Simulation summary

Task: estimate the HSE06-D3(BJ)//r²SCAN+rVV10 with a ωB97M-V cluster correction result for the reaction O-Pd(acac)* + HCOOH → O-Pd(O2CH)* + Hacac (co-reactant's ligand exchange; following O-H* + Pd(acac)2 → O-Pd(acac)* + Hacac; the grafted Pd is bonded to one O and one OH of the surface) on α-cristobalite SiO2(101) slab with 4.9 single Si–OH groups per square nanometer of surface (calculated in a cell of 1.63 square nanometers) (remark: not checked against measurements).
Answer: E_ads before reaction (negative = bound) -0.85 eV and reaction energy from isolated reactants to adsorbed products (before desorption) 0.48 eV

Task: estimate the r²SCAN+rVV10 result for the etch step Br2(g) → Br and Br, at the surface (Br2 breaking its Br-Br bond) on hexagonal La2O3, clean (0001) surface (computational cell spanning 1.20 nm² in the surface plane) (remark: not checked against measurements).
Answer: E_ads of the reactant (negative if bound) -1.24 eV and product energy relative to the separated reactants -1.13 eV

Task: estimate the rev-vdW-DF2//r²SCAN+rVV10 result for the etch step (*N)2SiF2 + HF(g) → (*N)SiF3 + *NH (HF breaking the Si-N back bond, with a neighbouring group of the surface as the proton's relay; once the site has reacted with 1 HF) on amorphous Si3N4 slab bearing 4.3 NH2 and 4.3 NH per square nanometer of surface (1.16 nm² slab cell, reaction at the Si with starting bonds of 1.59 and 1.60 Å to F and 1.72 and 1.73 Å to N, of which the 1.73 Å one is cleaved) (remark: not checked against measurements; one patch of a glass that a learned potential made; one site of one small amorphous model; the surface is metastable, as it has a lower form).
Answer: E_ads of the reactant (negative if bound) -0.76 eV and ΔEr for the best of the sites examined (separated reactants to product) -1.33 eV

Task: estimate the rev-vdW-DF2//r²SCAN+rVV10 result for the reaction N-AlMe(OiPr)* + N2H4 → N-Al(OiPr)(NHNH2)* + CH4 (co-reactant's ligand exchange; following N-H* + AlMe2(OiPr) → N-AlMe(OiPr)* + CH4; the grafted Al is bonded to one N and one NH2 of the surface) on AlN (10-10) surface, NH2:Al = 1:1 and H:N = 1:1 in the top layer, NH2 on Al and H on N (cell cross-section 0.93 nm² parallel to the surface) (remark: not checked against measurements).
Answer: reactant adsorption energy (negative if bound) -0.52 eV, reaction energy after desorption of the gaseous product, relative to the separated reactants -0.57 eV, reaction energy for the lowest-energy site found, between separated reactants and separated products -1.11 eV, reaction energy from separated reactants to adsorbed products, before desorption -0.78 eV and desorption energy of the gas-phase product 0.21 eV

Task: estimate the r²SCAN+rVV10 result for the etch step ClF3(g) → ClF2 (on 1 O) + F (on 1 Ge) (ClF3 breaking its Cl-F bond) on bare rutile GeO2(110) (1.07 nm² cell) (remark: not checked against measurements; sensitive to the slab's thickness).
Answer: E_ads of the reactant (negative if bound) -0.98 eV and product energy relative to the separated reactants -2.09 eV

Task: estimate the RPBE//r²SCAN+rVV10 result for the etch step (*Ge)(*GeH)2Ge(OCH3) + H2O(g) → (*Ge)(*GeH)Ge(OCH3)(OH) + *GeH2 (H2O breaking the Ge-Ge chain bond) on Ge(110), with one H on each top Ge atom (1.36 nm² cell) (remark: not checked against measurements).
Answer: E_ads of the reactant (negative if bound) 0.06 eV and product energy relative to the separated reactants 1.68 eV

Task: estimate the r²SCAN+rVV10 result for the etch step (*Si)3SiCl + Br(g) → (*Si)2SiBrCl + *Si• (Br• breaking the Si-Si back bond) on Si(111) capped by a monolayer of Cl, one on each topmost Si (simulation cell with a 1.15 nm² cross-section parallel to the surface) (remark: not checked against measurements; without the halogen atom's spin-orbit coupling).
Answer: reactant adsorption energy before reaction (negative means binding) -0.23 eV and reaction energy relative to the separated reactants 0.34 eV

Task: estimate the RPBE//r²SCAN+rVV10 result for the reaction O-H* + Si2Cl6 → O-Si(SiCl3)Cl2* + HCl (first ligand exchange; SiCl3 = trichlorosilyl) on O-terminated TiN(111) (O in all next-layer N positions) with H on one O in three (cell cross-section 0.93 nm² parallel to the surface) (remark: not checked against measurements).
Answer: reactant adsorption energy (negative if bound) 0.44 eV, reaction energy after desorption of the gaseous product, relative to the separated reactants 0.92 eV, reaction energy for the lowest-energy site found, between separated reactants and separated products 0.71 eV, reaction energy from separated reactants to adsorbed products, before desorption 0.95 eV and desorption energy of the gas-phase product -0.03 eV

Q: What does r²SCAN+rVV10 give for the ligand transfer F* + HBr → Br* + HF, which hands Br to a top Hf atom (originally bonded to 6 F) on amorphous HfF4 (1.39 nm² cell) (remark: not checked against measurements; one site of one small amorphous model)?
A: The reactant adsorption energy before reaction (negative means binding) is -0.53 eV, the ΔEr from isolated reactants to desorbed products is 0.17 eV, the reaction energy from the separated reactants to the adsorbed products, before desorption is -0.43 eV and the desorption energy of the volatile product is 0.60 eV.

Q: What does RPBE//r²SCAN+rVV10 give for the etch step *AsH + HF(g) → F (on 1 In) + *AsH-H (HF splitting its H-F bond; once the site has reacted with 1 HF) on clean InAs(110) (computational cell spanning 1.57 nm² in the surface plane) (remark: not checked against measurements)?
A: The E_ads of the reactant (negative if bound) is -0.67 eV.

Task: estimate the HSE06-D3(BJ)//r²SCAN+rVV10 result for the reaction O-H* + Ir(acac)3 → O-Ir(acac)2* + Hacac (first ligand exchange) on hydroxylated alpha-Al2O3 (0001) surface with 15.3 bridging OH groups per square nanometre (cell cross-section 1.37 nm² parallel to the surface) (remark: not checked against measurements; a bond of the adsorbed molecule has already changed; a structure isn't fully relaxed).
Answer: reactant adsorption energy (negative if bound) -1.20 eV

Q: What does ωB97M-V//r²SCAN+rVV10 give for the reaction O-Sn(OMe)3* + H2O → O-Sn(OH)(OMe)2* + MeOH (co-reactant's ligand exchange; following O-H* + Sn(OMe)4 → O-Sn(OMe)3* + MeOH; the grafted Sn is bonded to one O and one OH of the surface) on hydroxylated wurtzite ZnO(0001) (5.6 bridging OH nm⁻²) (cell cross-section 1.08 nm² parallel to the surface) (remark: not checked against measurements; the polar slab has an unscreened field)?
A: The reactant adsorption energy (negative if bound) is -1.19 eV, the reaction energy after desorption of the gaseous product, relative to the separated reactants is -0.02 eV, the reaction energy from separated reactants to adsorbed products, before desorption is -0.66 eV and the desorption energy of the gas-phase product is 0.64 eV.

Q: What does rev-vdW-DF2//r²SCAN+rVV10 give for the reaction SiCl2(g) + H* → SiHCl2* (insertion in a surface bond) at a surface Si atom on 2×1 reconstructed (001) surface of 3C-SiC covered with H (cell cross-section 1.52 nm² parallel to the surface) (remark: not checked against measurements)?
A: The reactant adsorption energy (negative if bound) is -0.39 eV and the reaction energy from separated reactants to product is -1.43 eV.

Q: What does r²SCAN+rVV10 give for the ligand transfer F* + SiCl3(CH3) → Cl* + SiFCl2(CH3), which hands Cl to a top Zr atom (originally bonded to 6 F) on (-111) surface of β-ZrF4 (simulation cell with a 1.80 nm² cross-section parallel to the surface) (remark: not checked against measurements)?
A: The reactant adsorption energy before reaction (negative means binding) is -0.62 eV, the ΔEr from isolated reactants to desorbed products is -0.25 eV, the reaction energy from the separated reactants to the adsorbed products, before desorption is -0.90 eV and the desorption energy of the volatile product is 0.65 eV.

Task: estimate the HSE06-D3(BJ)//r²SCAN+rVV10 with a ωB97M-V cluster correction result for the etch step (*Ge)(*Si)(*SiH)Ge(OH) + H2O(g) → (*Ge)(*SiH)Ge(OH)2 + *SiH (H2O breaking the Ge-Si back bond) on Si0.5Ge0.5(100)-2×1 with one H saturating the dangling bond of each dimer atom (at the Ge initially bonded to O (1.81 Å), Si (2.40 Å), Si (2.48 Å) and Ge (2.45 Å), breaking its 2.40 Å bond, 1.22 nm² cell) (remark: not checked against measurements; one random arrangement of the alloy).
Answer: E_ads of the reactant (negative if bound) -0.47 eV and product energy relative to the separated reactants 0.29 eV

Task: estimate the r²SCAN+rVV10 result for the reaction Ta(NMe2)5 → Ta(NMe2)4* + NMe2* (dissociative adsorption) on bare monoclinic HfO2(-111) (1.31 nm² cell) (remark: not checked against measurements).
Answer: reactant adsorption energy (negative if bound) -2.30 eV, reaction energy from separated reactants to product -2.17 eV and energy of reaction from isolated reactants to product, at the best site identified -3.57 eV

Q: What does HSE06-D3(BJ)//r²SCAN+rVV10 give for the reaction GaCl3(g) → GaCl2* + Cl* (dissociative adsorption; GaCl2 goes to the P atom and Cl to the In atom) at two bonded surface atoms (bare In and bare P) on clean (110)-oriented InP surface (cell cross-section 1.47 nm² parallel to the surface) (remark: not checked against measurements)?
A: The reactant adsorption energy (negative if bound) is -2.71 eV and the reaction energy from separated reactants to product is -2.13 eV.

Q: What does r²SCAN+rVV10 give for the reaction NH3(g) + CH3* → NH2* + CH4(g) (exchange with a surface group; the molecule's H atom bonds to the surface group's C atom, and the rest of the molecule stays on the surface) at a surface Ga atom on otherwise clean GaN(10-10), with one Al atom in the nearest like top site that isn't bonded to the site (a neighbouring N bears H, 1.32 nm² cell) (remark: not checked against measurements)?
A: The reactant adsorption energy (negative if bound) is -2.04 eV, the reaction energy after desorption of the gaseous product, relative to the separated reactants is -0.82 eV and the reaction energy from separated reactants to adsorbed products, before desorption is -0.71 eV.

Q: What does RPBE//r²SCAN+rVV10 give for the reaction N2H4 → NHNH2* + H* (dissociative adsorption) on bare Ta(110) (1.23 nm² cell) (remark: not checked against measurements)?
A: The reactant adsorption energy (negative if bound) is -0.94 eV and the reaction energy from separated reactants to product is -2.57 eV.

Q: What does RPBE//r²SCAN+rVV10 give for the reaction GeH4(g) + NH2* → NH(GeH3)* + H2(g) (exchange with a surface group; the two bonds swap partners) at a surface Ga atom on otherwise bare GaN(10-10) (next to an H-covered N atom, in-plane cell area 1.32 nm²) (remark: not checked against measurements)?
A: The reactant adsorption energy (negative if bound) is 0.02 eV, the reaction energy after desorption of the gaseous product, relative to the separated reactants is 0.24 eV, the reaction energy from separated reactants to adsorbed products, before desorption is 0.30 eV and the desorption energy of the gas-phase product is -0.06 eV.

Task: estimate the RPBE//r²SCAN+rVV10 result for the etch step (*C)2(*CH)CH + H(g) → (*C)2CH2 + *CH• (H• breaking the C-C dimer bond) on 2×1 dimer-reconstructed diamond(100) surface, one H per dimer atom (simulation cell with a 1.01 nm² cross-section parallel to the surface) (remark: not checked against measurements).
Answer: reactant adsorption energy before reaction (negative means binding) 0.08 eV and reaction energy relative to the separated reactants -0.40 eV

Q: What does ωB97M-V//r²SCAN+rVV10 give for the ligand transfer F* + SiHCl(CH3)2 → H* + SiFCl(CH3)2, which hands H to a top Al atom (originally bonded to 6 F) on α-AlF3(01-12) at its sixfold site (1.92 nm² cell) (remark: not checked against measurements)?
A: The reactant adsorption energy before reaction (negative means binding) is -1.10 eV, the ΔEr from isolated reactants to desorbed products is 0.46 eV, the reaction energy from the separated reactants to the adsorbed products, before desorption is -0.98 eV and the desorption energy of the volatile product is 1.45 eV.

Q: What does RPBE//r²SCAN+rVV10 give for the reaction B(C2H5)3(g) + H* → B(C2H5)2* + C2H6(g) (exchange with a surface group; the molecule's C atom bonds to the surface group's H atom, and the rest of the molecule stays on the surface) at a surface In atom on H-covered (0001) surface of InN (0.75 ML H coverage, 1.30 nm² surface cell) (remark: not checked against measurements)?
A: The reactant adsorption energy (negative if bound) is 0.51 eV, the reaction energy after desorption of the gaseous product, relative to the separated reactants is 0.14 eV, the reaction energy from separated reactants to adsorbed products, before desorption is 0.27 eV and the desorption energy of the gas-phase product is -0.13 eV.

Task: estimate the HSE06-D3(BJ)//r²SCAN+rVV10 result for the ligand transfer F* + SOCl2 → Cl* + SOFCl, which hands Cl to a top Ga atom (originally bonded to 3 F and 2 O) on (010) surface of fluorinated β-Ga2O3, 11.6 F atoms/nm² (simulation cell with a 1.37 nm² cross-section parallel to the surface) (remark: not checked against measurements; the surface is metastable, as it has a lower form).
Answer: reactant adsorption energy before reaction (negative means binding) -1.09 eV, ΔEr from isolated reactants to desorbed products -0.40 eV, reaction energy from the separated reactants to the adsorbed products, before desorption -0.85 eV, desorption energy of the volatile product 0.44 eV and reaction energy ΔE = E(separated products) − E(separated reactants), lowest-energy surface structure found -0.55 eV

Q: What does RPBE//r²SCAN+rVV10 give for the reaction O-H* + Zr(OtBu)4 → O-Zr(OtBu)3* + tBuOH (first ligand exchange) on monoclinic ZrO2(-111) hydroxylated to 4.5 bridging OH/nm² (calculated in a cell of 1.33 square nanometers) (remark: not checked against measurements; includes a rearrangement of the surface)?
A: The E_ads before reaction (negative = bound) is 1.79 eV.